Compound  Space group  System  Functional  Remark  Result
NiAs-type PtSn  P6<sub>3</sub>/mmc  point defect Si<sub>Pt</sub>, on 1 of 16 sublattice sites  vdW-DF2  -  density of states within about 0.4 eV of the Fermi energy 0.411 states/eV per atom
Ta<sub>2</sub>NbC<sub>3</sub>  P-3m1  (10-10) facet, 10.9-Å-thick slab  optB88-vdW  doubtful: it includes the strain energy of another functional's geometry  surface formation energy 3.60 J m-2
ordered K<sub>0.5</sub>Na<sub>0.5</sub>AuSe  Amm2  -  r2SCAN  -  cell parameter a 6.544 angstrom; lattice constant b 6.196 angstrom; unit cell dimension c 8.287 angstrom
MgV<sub>4</sub>S<sub>8</sub>  F-43m  -  HISS  -  total magnetic moment per atom 0.46 Bohr magnetons per atom
BaTiBi<sub>3</sub>  P6<sub>3</sub>/mmc  point defect Rb<sub>Ba</sub>, on 1 of 6 sublattice sites  r2SCAN  -  substitutional energy 1.54 eV
TaPt2Pd  Pmmn  (001) surface, 14.5 Å film  PET-OMAD-S (machine-learned potential)  -  surface formation energy 1.92 J m-2
Cs<sub>2</sub>AgCl<sub>7</sub>  C2/m  neutral point defect V<sub>Cl</sub> (2-fold site), 30-atom supercell  PBEsol  -  cell spin magnetic moment 1 μB; largest on-site spin moment 0.238 μB
Y<sub>4</sub>BiTe<sub>3</sub>  I4/mmm  (100) facet, 12.2-Å-thick slab  r2SCAN  -  density of states within about 0.2 eV of the Fermi energy 0.494 states/eV per atom